Calculated properties

With DFT (PBEsol), we obtain for Co2Pt (space group Pnma) an average transport spin polarization P (phonon scattering only) of 87 %, a max. current spin polarization P_max over all directions (e–ph scattering only) of 91 %, an unsigned mean current spin polarisation with phonon scattering alone of 87 % and a phonon-limited electrical resistivity at 300 K in the lowest-resistivity direction of 4.60 micro-ohm cm.